Calculated properties

β-Si$_3$N$_4$ (0001) with surface densities of 6.0 nm⁻² for NH$_2$ and 6.0 nm⁻² for NH, surface N atom (bonded to 2 H and Si, and to C of the adsorbate; donating 2 H bonds to N; 0.1 Å below the adsorbate-free surface's top heavy atom) beside intact adsorbed hexafluoroacetylacetone (enol), coverage 0.67 per nm²
functional: PBEsol ΔSCF on r2SCAN+rVV10 geometries
remark: its lab check passed, but had no case like this; at best metastable, as a reacted form is lower
N 1s core-electron binding energy (CEBE) from the adsorbate-free substrate's vacuum level on a scale anchored to one measured line: 403.80 eV
binding energy offset of the nitrogen 1s photoemission peak from the substrate's own peak: 3.24 eV

α-cristobalite SiO$_2$(101) slab with single (Q3) silanols at a coverage of 4.9 nm⁻², N atom (in C8H12HfNO2; bonded to 2 C and Hf) of the adsorbed product of the step O-Hf(C5H5)(NMe2)2* + HCOOH → O-Hf(C5H5)(NMe2)(O2CH)* + HNMe2 (earlier: HfCp(NMe2)3 binds at O-H and loses NMe2 as HNMe2), coverage 0.61 per nm²
functional: PBEsol ΔSCF on r2SCAN+rVV10 geometries
remark: its lab check passed, but had no case like this; the product may have lower forms
N 1s core-electron binding energy (CEBE) from the adsorbate-free substrate's vacuum level on a scale anchored to one measured line: 403.35 eV